Computed values

Compound; Space group; System; observed; Theory; Remark; Result
Ta4NbC4; #87; neutral Nb-site vacancy (V_{Nb}), Nb-rich; -; r²SCAN; -; "formation energy before relaxation 3.40 eV; change in net magnetic moment 0.0 μB"
ErCuIn; #189; (0001)-oriented surface, terminated by Er3Cu over Cu2In3; -; r²SCAN; -; WF 3.26 eV
24R-SiC; -; B substituting for C (B_{C}), site 3a at 0 0 0.24; SiC (4H, P63mc): defect level above the valence band 285 meV, or 0.285 eV (for B, 300 K, acceptor), defect level above the valence band 300 meV (for B, acceptor, shallowest site); HSE; -; "ε(+1/0) − Ev 0.00 eV; Ec − ε(+1/0) 2.60 eV; ε(0/-1) − Ev 0.83 eV; Ec − ε(0/-1) 1.78 eV"
Co2C; #58; (1 1 0)-oriented surface, terminated by Co over Co and 2 C; -; r²SCAN; -; surface formation energy 2.06 J m⁻²
La3ONS2; C2/m; N on S's site, site 4i at 0.21 0 0.16; -; r2SCAN with HSE06 band edges; further charges may be stable; "ε(0/-1) − Ev 0.94 eV; Ec − ε(0/-1) 1.99 eV"
Ce2O2Te; #139; (1 0 1)-oriented surface, terminated by half a plane of Te over O; -; r²SCAN; -; out-of-plane displacement of outer tellurium atoms (positive away from the slab centre) -0.26 Å
V3Si0.75Ga0.25; Pm-3n; random alloy; -; r²SCAN; -; "mean nearest-neighbour V–Si distance 2.62 Å; mean nearest-neighbour V–Ga distance 2.67 Å"
Ca2ZnSi3; Fmmm; (010) surface, ending in half a plane of Ca over ZnSi3; -; r²SCAN; -; WF 2.73 eV
CuAlSeS; Cc; (010) surface, ending in Cu over AlSeS; -; r²SCAN; -; "unoccupied surface-state depth (Ec − Ess) 0.26 eV; mean in-plane tensile surface stress 0.4 N/m"
Pt3V2S8; #55; (1 0 0)-oriented surface, terminated by S over Pt, S, S, V and S, from the bulk band edges; -; HSE; -; electron affinity 4.66 eV
LaAl12O19; #186; (10-11)-oriented surface, terminated by La over 2 O, 3 O (out of 5 O), 3 Al (out of Al3O2), Al (out of AlO), Al (out of AlO), AlO4 (out of Al2O4) and 2 O and, on the other side, terminated by Al (out of Al2O4) over O (out of AlO), O (out of AlO), 2 O (out of Al3O2), 2 O (out of 5 O) and 2 Al; -; r²SCAN; -; "average surface formation energy 1.28 J m⁻²; mean direction-averaged surface stress (tensile positive) 3.2 N/m"
LaY7O12; #15; (0 0 1)-oriented surface, terminated by O over YO, O and LaY, from the bulk band edges; -; HSE; -; ionisation energy 5.56 eV
AgCuCdSiS4; #31; disordered solid solution; -; r²SCAN; -; "enthalpy of mixing 9.9 meV/atom; symmetric Margules parameter W 0.158 eV per shared site; crystallographic density Dx 4.43 g/cc; relative volume deviation from Vegard's law -0.2 %"
YAgSb2; #129; (1 0 0)-oriented surface, terminated by YAgSb2 over YAgSb2; -; r²SCAN; -; surface formation energy 0.96 J m⁻²
orpiment (As2S3); P21/c; interstitial As, in the growth that favours it most; -; r2SCAN+rVV10 with HSE06 band edges; "further charges may be stable; From another starting structure this defect rearranged the whole cell, so a lower form exists, its energies are upper limits, and its levels may be wrong"; formation energy (EF = Eg/2) 2.10 eV
Ca3BN3; #123; N on the B site (N_{B}); -; HSE; further charges may be stable; "ε(0/-1) − Ev 1.24 eV; Ec − ε(0/-1) 0.09 eV"
Sr3Ge2B6O16; #2; N substituting for O (N_{O}), site 2i at 0.29 0.96 0.69, in the growth that favours it most; -; r2SCAN with HSE06 band edges; -; "formation energy (charge +1, Fermi level at VBM) 1.75 eV; formation energy (charge 0, Fermi level at VBM) 3.00 eV; formation energy (charge -1, Fermi level at VBM) 5.47 eV"
CuAu-type In0.5Ga0.5As; -; Si–vacancy complex (Si_{Ga}–V_{As}), an ordered alloy; -; HSE; -; "Eb (p-type limit, EF = Ev, > 0 is attractive) -0.68 eV; Eb (EF = Ev + Eg/2, > 0 is attractive) -0.46 eV; Eb (n-type limit, EF = Ec, > 0 is attractive) 0.12 eV; Eb (neutral defects, > 0 is attractive) 0.12 eV"
Eu2TeBr2; #166; -; -; r2SCAN+rVV10; -; magnetic moment 2.80 μ_B/atom
Ba2Ge2Te5; #33; (0 1 0)-oriented surface, terminated by Te over Ge, Te, Ba, Ba and Te; -; r2SCAN+rVV10; -; mean in-plane tensile surface stress 0.0 N/m
La2Ag2O2TeSe; #99; Se-site vacancy (V_{Se}); -; r2SCAN with HSE06 band edges; -; "zero-phonon line energy E_ZPL for capture of an electron by the defect with charge +1 1.71 eV; lattice reorganization energy λ (e⁻ capture, initial q = +1) 0.40 eV; mean phonon energy ħω for electron capture at q = +1 15 meV; lower bound on the electron–phonon coupling strength (Huang–Rhys S) for electron capture at defect charge +1 27.4; classical electron capture barrier ΔEb (initial charge +1) 1.08 eV; luminescence peak if a centre of charge +1 captures an electron radiatively 1.31 eV"
alpha-MnS; Fm-3m; S migration by the vacancy mechanism, charge: -2, path: the easiest; -; r2SCAN on a learned potential's paths; -; migration energy barrier 1.46 eV
fischesserite Ag3AuSe2; -; Br substituting for Se (Br_{Se}); -; r2SCAN with HSE06 band edges; -; "ε(+1/0) − Ev 0.88 eV; Ec − ε(+1/0) 0.01 eV"
θ-Al2O3; -; N–vacancy complex (N_{O}–V_{Al}); -; HSE; "N_O–v_Al can rearrange into a lower defect; the host may rearrange around v_Al(+1)"; Eb (N_{O}•• + V_{Al}• → (N_{O}-V_{Al})•••, > 0 is attractive) 6.36 eV